Computed values

## N₂H₄ on Mo(110) with preadsorbed ethylbenzene (1.7 molecules/nm²), 1.75 nm² cell, PhEt: ethylbenzene
rev-vdW-DF2 results
remark: the search may have missed a lower arrangement of the layer
minimum bond length from adsorbed-species nitrogen to surface molybdenum: 2.31 Å
maximum N–H bond distance in the adsorbate: 1.04 Å
r(N–N) within the adsorbate: 1.46 Å